First-principles data

Within r2SCAN+rVV10, a C atom (in a molecule with no bond to the surface; bonded to N and 3 C; one of 2 alike) of intact adsorbed Mo(NtBu)2(NMe2)2 on α-cristobalite SiO$_2$(101) surface with 2.4 OSi(CH3)3 and 2.4 OH groups per nm² (θ = 0.61 nm⁻²) (remark: one of several forms of this termination) is found to have a bond length C-N of 1.44 Å, a bond length C-C of 1.53 Å and a height above the adsorbate-free surface's top heavy atom of 1.2 Å.

Within RPBE at r2SCAN's lattice, C on N's site in wurtzite AlN (P63mc) (charge +4, Cs symmetry) is found to have a bond length C-N (at the defect) of 1.304 Å.